At the PBE0-D3(BJ) level, gaseous CoCp(C4H6) (C4H6: butadiene) shows a permanent electric dipole moment of 0.87 D, a HOMO level of -5.74 eV, a calculated H-L gap of 5.30 eV, a vibrational zero-point energy of 456.2 kJ/mol, a standard entropy S° at 298 K of 386 J/(mol K) and a harmonic wavenumber of the most intense infrared absorption of 833 cm-1.
According to scalar-relativistic r2SCAN, a single gas-phase pair of neutral O and Zr atoms (lowest electronic state found, positive when Zr carries the partial positive charge) has a dipole moment with the atoms 1 Å apart of -3.29 D, a dipole moment with the atoms 1.1 Å apart of -2.38 D, a dipole moment with the atoms 1.2 Å apart of -1.30 D, a dipole moment with the atoms 1.3 Å apart of -0.17 D, a dipole moment with the atoms 1.4 Å apart of 0.92 D and a dipole moment with the atoms 1.5 Å apart of 1.92 D.
At the scalar-relativistic r2SCAN level, a single gas-phase pair of neutral Br and Te atoms (lowest electronic state found, positive when Te carries the partial positive charge) shows a dipole moment with the atoms 2.2 Å apart of -0.03 D and a dipole moment with the atoms 2.4 Å apart of 0.67 D.
At the ωB97M-V without VV10//ωB97X-D3(BJ) level, gaseous Fe(CO)4 (name: tetracarbonyliron) (remark: a ground state's spin is unsure) shows a permanent electric dipole moment of 1.10 D.